The reaction H(surface) + 1/2 I2(g) → I(surface) + 1/2 H2(g) on 4H-SiC(000-1), with one H on each top C atom, after replacing 9.2 H per nm² by I (0.98 nm² cell) was studied in rev-vdW-DF2//r²SCAN+rVV10 (remark: r2SCAN+rVV10 missed its lab check on metals; on the hexagonally stacked one of this polytype's two terraces; this coverage is unstable against its neighbours, or a lower structure was missed), where its mean reaction energy (from zero up to this coverage) equals 1.53 eV.